First-principles data

Q: What does OFR2 give for V3Ti in Cmmm?
A: The density of states within about 0.4 eV of the Fermi energy is 1.627 states/eV per atom.

Task: estimate the r2SCAN result for Bi1 Sb3 Sc6 Te2 in C2.
Answer: density of states within about 0.4 eV of the Fermi energy 0.452 states/eV per atom, Γ-point frequency of the computational cell's topmost phonon branch 221.4 1/cm and Sc₃Sb₂Te–Sc₃Bi₂Te mixing energy (Immm endmembers as reference) -0.082 meV/atom